DFT results

Zn_Hf near the a-HfO2/a-InGaZn4O7 interface, distance to interface 1 = 1.0 Å, in a-HfO2, O coordination number 5; HISS (remark: one site in one model; shallow levels aren't counted); energetically favored charge state with the Fermi level at the top of the valence band of amorphous InGaZn4O7 2 e; stable charge state at the CBM of amorphous InGaZn4O7 -2 e
V_O–N complex near the a-Al2O3/a-InGaZn4O7 interface, 0.2 Å into the a-InGaZn4O7 from interface 2; HSE06 (remark: one site in one model; shallow levels aren't counted; includes a wider rearrangement of the stack); energetically favored charge state with the Fermi level at the top of the valence band of amorphous InGaZn4O7 3 e; stable charge state at the CBM of amorphous InGaZn4O7 -1 e